DFT results

The (100) surface of Zr2PtSi2 [Immm] (3.8 Å film) was studied in HSE12 (remark: doubtful), where its D(E) averaged from about 0.2 eV below to about 0.2 eV above EF equals 0.647 states/eV per atom.
Within DFT (PBEsol), a (110)-oriented La6CN2 surface [#2] (film thickness 9.3 Å) (remark: doubtful: the cells may differ in a second way, such as a distortion that only some of them made, so their differences needn't come from the stated change) is found to have a D(E) averaged from about 0.2 eV below to about 0.2 eV above EF of 0.976 states/eV per atom.
a (001)-oriented Ru6Al5P surface [#71] (film thickness 12.5 Å) was studied in HSE12s, where its D(E) averaged from about 0.2 eV below to about 0.2 eV above EF equals 0.437 states/eV per atom.
a (100)-oriented CrB-type TaB surface (film thickness 4.9 Å) was studied in DFT (PBEsol), where its D(E) averaged from about 0.2 eV below to about 0.2 eV above EF equals 0.698 states/eV per atom.
The (010) surface of Ta2Ni2GeSi [Pmc21] (14.1 Å film) was studied in BEEF-vdW, where its D(E) averaged from about 0.2 eV below to about 0.2 eV above EF equals 0.765 states/eV per atom.
Within DFT (PBEsol), VIr5 [#65] is found to have a D(E) averaged from about 0.2 eV below to about 0.2 eV above EF of 0.635 states/eV per atom.
V4Cr5 [#139] was studied in OFR2, where its D(E) averaged from about 0.2 eV below to about 0.2 eV above EF equals 0.770 states/eV per atom.
MoRh [P4/mmm] was studied in HSE06 hybrid DFT, where its D(E) averaged from about 0.2 eV below to about 0.2 eV above EF equals 0.393 states/eV per atom and its ⟨vF⟩ equals 9.275 10⁵ m/s.